Simulation summary

Calculations on a neutral Ir-on-Al antisite defect in Al1 Ir7 (space group Fm-3m) (32-atom supercell) with r²SCAN yield a mean outward shift of the defect site's first shell of neighbours of -0.008 Å and a largest shift of a host atom of 0.008 Å. Calculations on a neutral Ni-site vacancy in Fe1 Ni1 O6 Sr2 (space group Fm-3m) (40-atom supercell) with r²SCAN yield a mean outward shift of the defect site's first shell of neighbours of 0.113 Å and a largest shift of a host atom of 0.113 Å. With r²SCAN, we obtain for a neutral Sn-site vacancy in Cu1 Ni1 Pd4 Sn2 (space group Pmmm) (32-atom supercell) a mean outward shift of the defect site's first shell of neighbours of -0.037 Å and a largest shift of a host atom of 0.171 Å. Calculations on a neutral Al-on-Mg antisite defect (next to 4 Al, 9 Mg and 1 Sr) in Al5 Mg7 Sr1 (space group Cm) (26-atom supercell) with r²SCAN yield a mean outward shift of the defect site's first shell of neighbours of -0.022 Å and a largest shift of a host atom of 0.091 Å. Calculations on a neutral Co vacancy (next to 4 Al and 4 Hf) in HfCo3Al2 (space group P-3m1) (36-atom cell) with r²SCAN (remark: doubtful) yield a mean outward shift of the defect site's first shell of neighbours of -0.053 Å and a largest shift of a host atom of 0.171 Å. Calculations on a neutral P-site vacancy (site 2 of 5) in ordered In0.875Ga0.125P0.625As0.375 (space group P3m1) (48-atom supercell) with r²SCAN yield a mean outward shift of the defect site's first shell of neighbours of -0.274 Å and a largest shift of a host atom of 0.387 Å. Calculations on a neutral Pt-on-Mg antisite defect in Mg1 Pt5 Sn1 (space group P4/mmm) (28-atom supercell) with r²SCAN yield a mean outward shift of the defect site's first shell of neighbours of -0.009 Å and a largest shift of a host atom of 0.017 Å. With r²SCAN, we obtain for a neutral Se vacancy (site 2 of 2) in Cu2HgSnSe3Te (space group Cm) (32-atom cell) a mean outward shift of the defect site's first shell of neighbours of 0.381 Å and a largest shift of a host atom of 0.778 Å. Calculations on a neutral Ti-on-Zr antisite defect (site 3 of 3) in N6 Ti1 Zr5 (space group C2/m) (36-atom supercell) with r²SCAN yield a mean outward shift of the defect site's first shell of neighbours of -0.044 Å and a largest shift of a host atom of 0.051 Å. Calculations on a neutral Y vacancy (site 1 of 2) in Y3Au7Ga4 (space group P-1) (28-atom cell) with r²SCAN yield a mean outward shift of the defect site's first shell of neighbours of -0.013 Å and a largest shift of a host atom of 0.217 Å. With r²SCAN, we obtain for a neutral Ti-site vacancy in Al3 Co2 Ti3 (space group P-62m) (24-atom supercell) a mean outward shift of the defect site's first shell of neighbours of -0.029 Å and a largest shift of a host atom of 0.101 Å. With r²SCAN, we obtain for a neutral Yb-site vacancy in Ru2 Si2 Yb1 (space group I4/mmm) (25-atom supercell) a mean outward shift of the defect site's first shell of neighbours of -0.002 Å and a largest shift of a host atom of 0.012 Å. Calculations on a neutral Bi-site vacancy in As1 Bi1 Te2 Y4 (space group P2/m) (32-atom supercell) with r²SCAN yield a mean outward shift of the defect site's first shell of neighbours of -0.103 Å and a largest shift of a host atom of 0.121 Å. With r²SCAN, we obtain for a neutral Ga-site vacancy (site 2 of 6) in Al2 Ga6 N1 P7 (space group Pm) (32-atom supercell) a mean outward shift of the defect site's first shell of neighbours of -0.144 Å and a largest shift of a host atom of 0.171 Å. Calculations on a neutral Sr-site vacancy in Mg2 Sn4 Sr1 (space group P-1) (28-atom supercell) with r²SCAN yield a mean outward shift of the defect site's first shell of neighbours of -0.045 Å and a largest shift of a host atom of 0.173 Å. With r²SCAN, we obtain for a neutral Y-site vacancy (11-fold site) in Bi2 Pd1 Y6 (space group P31m) (27-atom supercell) a mean outward shift of the defect site's first shell of neighbours of -0.020 Å and a largest shift of a host atom of 0.322 Å.